## stannite Cu2HgSnSe4 in I-42m, neutral Sn-on-Se antisite, 32-atom cell, from the pure elements
DFT-r2SCAN results
defect formation enthalpy ΔHf: 1.73 eV

## InGa3As4 in P-43m, neutral indium-site vacancy, vs. pure elements, 32 atoms/cell
DFT-PBEsol results
remark: doubtful
defect formation enthalpy ΔHf: 3.09 eV

## In6PAs3Sb2 in P3m1, neutral arsenic-site vacancy (site 1 of 3), vs. pure elements, 36 atoms/cell
DFT (LDA) results
remark: doubtful: it includes the strain energy of another functional's geometry
defect formation enthalpy ΔHf: 0.63 eV

## kyanite (Al2SiO5) in P-1, neutral Si vacancy (site 1 of 2), 32-atom cell, from the pure elements
DFT-r2SCAN results
defect formation enthalpy ΔHf: 14.93 eV

## alpha-Bi2SeO5, neutral bismuth-site vacancy (site 2 of 3), vs. pure elements, 32 atoms/cell
rVV10 results
defect formation enthalpy ΔHf: 6.28 eV

## Ti3NbB4 in Pm, neutral B vacancy (site 1 of 4), under -2.4% of biaxial strain in the (010) plane (on the ordered crystal's own axes), 32-atom cell, from the pure elements
AM05 results
remark: doubtful: it includes the strain energy of another functional's geometry
defect formation enthalpy ΔHf: 3.43 eV

## TiZrCN in P4/mmm, neutral titanium-site vacancy, vs. pure elements, 32 atoms/cell
DFT-PBEsol results
defect formation enthalpy ΔHf: 4.78 eV

## TaW3S6Te2 in P3m1, neutral Te-on-S antisite (site 3 of 6), 36-atom cell, from the pure elements
PBE+D3(BJ) results
defect formation enthalpy ΔHf: 1.56 eV

## Al2PSb in R3m, neutral antisite phosphorus on the aluminum sublattice (next to 1 P and 3 Sb), vs. pure elements, 28 atoms/cell
PET-OMat-S (machine-learned potential) results
defect formation enthalpy ΔHf: 1.67 eV

## Ge2SiN4 in Cc, neutral nitrogen-site vacancy (site 2 of 4), vs. pure elements, 28 atoms/cell
MACE-MPA-0 (machine-learned potential) results
defect formation enthalpy ΔHf: 2.44 eV

## spinel CdAl2O4 in Fd-3m, neutral Al vacancy, 28-atom cell, from the pure elements
MACE-MPA-0 (machine-learned potential) results
defect formation enthalpy ΔHf: 10.39 eV

## W6MoN7 in Cm, neutral nitrogen-site vacancy (site 4 of 7), vs. pure elements, 42 atoms/cell
DFT-r2SCAN results
remark: doubtful: it includes the strain energy of another functional's geometry
defect formation enthalpy ΔHf: -0.21 eV

## kesterite CZGSe, neutral selenium self-interstitial, vs. pure elements, 32 atoms/cell
DFT (LDA) results
defect formation enthalpy ΔHf: 2.35 eV

## 2H-tungsten disulphide, neutral sulfur-site vacancy, 24-atom supercell, S-rich conditions
optB88-vdW results
defect formation enthalpy ΔHf: 3.52 eV

## Ga2AlSb3 in P3m1, neutral gallium-site vacancy (site 1 of 2), vs. pure elements, 24 atoms/cell
DFT-PBEsol results
remark: doubtful: it includes the strain energy of another functional's geometry
defect formation enthalpy ΔHf: 2.30 eV

## Y2Tl5In in I4/mmm, neutral In vacancy, 32-atom cell, from the pure elements
PET-OMAD-S (machine-learned potential) results
defect formation enthalpy ΔHf: 0.92 eV

## molybdenum ditelluride in P21/m, neutral helium in an interstitial position, vs. pure elements, 24 atoms/cell
rVV10 results
defect formation enthalpy ΔHf: 0.64 eV

## Sn2SSe2Te in P3m1, neutral sulfur-site vacancy, vs. pure elements, 24 atoms/cell
revPBE+D3(BJ) results
remark: doubtful: it includes the strain energy of another functional's geometry
defect formation enthalpy ΔHf: 1.24 eV

## AlB2N3 in Cmc21, neutral N interstitial, 48-atom cell, from the pure elements
DFT-r2SCAN results
remark: doubtful: it includes the strain energy of another functional's geometry
defect formation enthalpy ΔHf: 4.05 eV

## MgSc in R-3m, neutral magnesium-site vacancy, 32-atom supercell, Sc-rich conditions
PET-OMat-S (machine-learned potential) results
defect formation enthalpy ΔHf: 1.39 eV

## B2NAs in P-4m2, neutral nitrogen-site vacancy, vs. pure elements, 32 atoms/cell
DFT-PBE results
defect formation enthalpy ΔHf: 3.23 eV

## YSeH in P-6m2, neutral Y vacancy, 24-atom cell, from the pure elements
DFT-PBEsol results
defect formation enthalpy ΔHf: 9.07 eV

## In4Ga3P6As in Cm, neutral antisite phosphorus on the indium sublattice (site 3 of 4), vs. pure elements, 28 atoms/cell
r²SCAN+rVV10 results
defect formation enthalpy ΔHf: 2.59 eV

## zinc-blende silicon carbide, neutral antisite carbon on the silicon sublattice, 54-atom supercell, C-rich conditions
PET-OMat-S (machine-learned potential) results
defect formation enthalpy ΔHf: 3.01 eV